Sb-doped Zn2SnO4 (P4122) with 3.12% of the Zn sites substituted (7.7×10²⁰ cm⁻³), uncharged dopants in a regular array, each next to 4 oxygen atoms, r2SCAN lattice as before doping, point symmetry 2 at the dopant, SOC ignored by LAK on r²SCAN geometries (remark: not checked against measurements) => calculated average in-gap impurity band energy relative to the VBM 1.03 eV, calculated E_min − E_VBM for the impurity band in the gap 0.80 eV, calculated E_max(in-gap impurity band) − Ev 1.09 eV, in-gap impurity band filling 100 %, proportion of the impurity-induced gap states residing on antimony 29 %, proportion of the impurity-induced gap states on the antimony atom's nearest neighbours 47 %